Simulation summary

DFT-PBE predicts that MnNi3Ge (P4/nmm) has a largest site-resolved magnetic moment of 2.92 μ_B, a saturation magnetization of 0.00 T, a magnitude of the spin polarisation of the Fermi-level density of states of 0.0 % and a min(E_non-FM) − E_FM of -456 meV per magnetic atom.
DFT (r2SCAN) predicts that Gd3CoGa5 (P-62m) has a largest site-resolved magnetic moment of 7.18 μ_B, a saturation magnetization of 0.00 T and a magnitude of the spin polarisation of the Fermi-level density of states of 0.0 %.
r2SCAN+U predicts that AgTiF6 (P-1) has a largest site-resolved magnetic moment of 0.62 μ_B, a saturation magnetization of 0.00 T and a min(E_non-FM) − E_FM of -1 meV per magnetic atom.
DFT (r2SCAN) gives RbCrH2O (R-3m) a largest site-resolved magnetic moment of 2.03 μ_B, a saturation magnetization of 0.00 T and a min(E_non-FM) − E_FM of -354.1 meV per magnetic atom.